At the DFT (r2SCAN) level, Bi4WSi5O18 in Pm shows a largest atomic moment of 0.75 μB, a magnetisation of 0.00 T and a lead of parallel spins over the best other order of -3 meV per magnetic atom.
According to r2SCAN+U+rVV10, Gd3CuO6 in P-1 has a largest atomic moment of 6.85 μB, a magnetisation of 0.00 T and a lead of parallel spins over the best other order of -4 meV per magnetic atom.
At the DFT (r2SCAN) level, AsCoGe in Pmn2$_{1}$ (remark: the magnetic order is undecided) shows a largest atomic moment of 0.35 μB, a magnetisation of 0.06 T, a size of the spin polarisation at Fermi level of 17 % and a lead of parallel spins over the best other order of 1 meV per magnetic atom.
According to r2SCAN+rVV10, INi$_{2}$Te$_{4}$ in C2/m (remark: the magnetic order is undecided) has a largest atomic moment of 0.59 μB, a magnetisation of 0.05 T, a size of the spin polarisation at Fermi level of 43 % and a lead of parallel spins over the best other order of 0.0 meV per magnetic atom.
According to r2SCAN+U, MoNa$_{3}$O$_{4}$ in P$\bar{1}$ (remark: the magnetic order is undecided) has a largest atomic moment of 0.50 μB, a magnetisation of 0.12 T and a lead of parallel spins over the best other order of 0.2 meV per magnetic atom.
According to r2SCAN+rVV10, Ge$_{8}$NiSn$_{3}$Te$_{12}$ in P1 has a largest atomic moment of 1.20 μB, a magnetisation of 0.00 T, a size of the spin polarisation at Fermi level of 0.00 % and a lead of parallel spins over the best other order of -5 meV per magnetic atom.
At the DFT (r2SCAN) level, cerium oxytelluride in I4/mmm shows a largest atomic moment of 0.92 μB, a magnetisation of 0.22 T and a lead of parallel spins over the best other order of 2 meV per magnetic atom.
At the r2SCAN+U level, chromium oxide trifluoride in P4$_{1}$ shows a largest atomic moment of 0.89 μB, a magnetisation of 0.20 T and a lead of parallel spins over the best other order of 2 meV per magnetic atom.